baddeleyite-type HfO2, Hf-site Co, total magnetization (μB): 5 for q = 0, 4 for q = -1 / HSE06 (remark: the same atoms are lower as another defect) / transition level above valence band (0/-1) 0.82 eV / transition level below conduction band (0/-1) 4.90 eV